[DFT (r2SCAN)] CsO2Cl in Cmcm, +3% biaxial strain in the (100) plane: hole effective mass (harmonic mean over directions) = 2.170 m₀
[optB88-vdW] CH₈N₄O₄Se in P-1 (remark: doubtful): hole effective mass (harmonic mean over directions) = 4.517 m₀
[TASK] thorium rhodium arsenide (ThRhAs) in F-43m: hole effective mass (harmonic mean over directions) = 0.211 m₀
[DFT (r2SCAN)] C₂H₇N₃O₂ in P-1, ε_biax = +2.4% in the (010) plane: hole effective mass (harmonic mean over directions) = 4.283 m₀